We ran HSE on CuZnS<sub>2</sub> (space group P-4m2) and found that its largest unsigned sphere-projected magnetic moment among copper sites is 0.34 μB and its largest unsigned sphere-projected magnetic moment among sulfur sites is 0.18 μB.
When KLi<sub>6</sub>UO<sub>6</sub> (space group R-3m) is calculated with HSE, the largest unsigned sphere-projected magnetic moment among uranium sites is 0.89 μB.
When manganese(II) bromide (space group P-3m1) is calculated with HSE, the largest unsigned sphere-projected magnetic moment among manganese sites is 4.57 μB. Experiment gives it an ordered moment of 5 μB (trigonal, for Mn, 1.35 K).
When NiFe<sub>2</sub>Br<sub>8</sub> (space group C2/m) is calculated with HSE, the largest unsigned sphere-projected magnetic moment among iron sites is 3.89 μB, the largest unsigned sphere-projected magnetic moment among nickel sites is 1.62 μB and the largest unsigned sphere-projected magnetic moment among bromine sites is 0.18 μB.
We ran HSE on CsCdCo<sub>2</sub>Cl<sub>8</sub> (space group P-1) and found that its largest unsigned sphere-projected magnetic moment among cobalt sites is 2.74 μB and its largest unsigned sphere-projected magnetic moment among chlorine sites is 0.18 μB.
We ran HSE on WNi<sub>9</sub>Sb<sub>2</sub> (space group P4/mmm) and found that its largest unsigned sphere-projected magnetic moment among nickel sites is 0.56 μB and its largest unsigned sphere-projected magnetic moment among tungsten sites is 0.29 μB.
We ran HSE on CrRuO4 (space group I41md) and found that its largest unsigned sphere-projected magnetic moment among chromium sites is 2.32 μB, its largest unsigned sphere-projected magnetic moment among ruthenium sites is 1.47 μB and its largest unsigned sphere-projected magnetic moment among oxygen sites is 0.23 μB.
When KCoFe2Br8 (space group P1) is calculated with HSE, the largest unsigned sphere-projected magnetic moment among iron sites is 3.91 μB, the largest unsigned sphere-projected magnetic moment among cobalt sites is 2.64 μB and the largest unsigned sphere-projected magnetic moment among bromine sites is 0.16 μB.